Calculated properties

TaRu₂In in P4/mmm, No. 123 / PET-MAD-S 1.6 (machine-learned potential) / wavenumber of the lowest-lying optical phonon at the Brillouin zone centre (negative if imaginary): 107.5 cm⁻¹
MgLa₂P₂ (100) surface in P4/mbm, No. 127, 11.5 Å slab / DFT-HSE06 / near-Fermi-level density of states (DOS, window half-width ≈ 0.2 eV): 0.267 states/eV per atom
TaNb₂Mo₃ (110) surface in P4/mmm, No. 123, 4.5 Å slab / DFT-PBEsol / surface energy per unit area: 2.9 J m-2
RbAgS₃, slab cut parallel to the (001) plane, ≈10-Å-thick layer with the outermost S substituted by Se, indices in the ordered crystal's lattice basis / sX-LDA / conduction band minimum below the vacuum level: 3.3 eV
PdNi₄AlP in P4/mmm, No. 123, Ge_{Al}, substituted fraction x = 1/4 / DFT-HSE06 / near-Fermi-level density of states (DOS, window half-width ≈ 0.4 eV): 0.206 states/eV per atom
Pb4CdTeS4 in Immm / LMBJ / hole conductivity effective mass (directional harmonic mean): 0.238 mₑ
PtIn2 in Fm-3m, Na substituting for In, 1 in 16 / DFT-HSE06 (remark: doubtful) / energy of substitution: 0.7 eV
RbLi2YCl6 in R-3, neutral Li vacancy, 40-atom cell / DFT-PBEsol / theoretical largest Eg near the Fermi energy: 5.106 eV / theoretical E_LUMO − E_HOMO: 0.000 eV
TiNiSi-type YPdAl (001) surface, 15.3 Å slab / DFT-r2SCAN / WF: 3.2 eV
TaV₂Mn₃ in P4/mmm, No. 123, Vac_{Mn}⁰ (next to 6 Mn, 4 Ta and 4 V), supercell size: 24 atoms / DFT-HSE06 / near-Fermi-level density of states (DOS, window half-width ≈ 0.4 eV): 0.250 states/eV per atom
Pd₂PtNi₅ in Cmmm, No. 65 / DFT-r2SCAN / near-Fermi-level density of states (DOS, window half-width ≈ 0.4 eV): 1.155 states/eV per atom / spin polarisation in the vicinity of the Fermi level: -71.87 % / highest spin moment of any atom: 0.873 Bohr magnetons
LaTaGe in P4/nmm, No. 129 / BEEF-vdW / near-Fermi-level density of states (DOS, window half-width ≈ 0.4 eV): 0.762 states/eV per atom
ZrTa₃C₄ in Pmmm, No. 47, V_{Ta}⁰ (site 2 of 2), supercell size: 32 atoms / rev-vdW-DF2 / near-Fermi-level density of states (DOS, window half-width ≈ 0.4 eV): 0.260 states/eV per atom
Y₂Pd₂Au in P4/mbm, No. 127 / PET-OMAD-S (machine-learned potential) / bulk modulus B0: 99 GPa
K2Li2PbO4 in C2/m, neutral Li interstitial, 27-atom cell, from the pure elements / DFT-PBEsol / formation energy: -0.5 eV
K2SBr3Cl3 in Fmm2 / DFT-HSE06 / average electron effective mass: 0.46 mₑ